Crystal  Space group  Functional  θ_D from elastic constants [K]
Sr5N2S2  C2/m, No. 12  PBEsol  291.6